Calculated properties

Within DFT-PBEsol, LiScS$_2$ (R-3m, no. 166) is found to have an elastic stiffness constant C$_{33}$ of 92.57 GPa, an elastic stiffness constant C$_{44}$ of 30.59 GPa, a ν (Hill average) of 0.226, a longitudinal sound velocity v$_l$ (polycrystalline) of 6.361 km/s, a shear sound speed (polycrystalline) of 3.785 km/s and a θ$_D$ from the mean sound velocity of 482.7 K.

TaTiAl$_6$ (Cmmm, no. 65) was studied in DFT-PBEsol, where its longitudinal sound velocity v$_l$ (polycrystalline) equals 7.121 km/s, its shear sound speed (polycrystalline) equals 4.462 km/s and its θ$_D$ from the mean sound velocity equals 585.6 K.

ordered Ge$_{0.25}$Si$_{0.75}$ (P3m1, no. 156) was studied in HSE06@PBE, where its theoretical smallest direct gap equals 1.316 eV.

NaInSe$_2$ (R-3m, no. 166) was studied in r2SCAN+D3(BJ), where its theoretical electronic band gap equals 1.5 eV.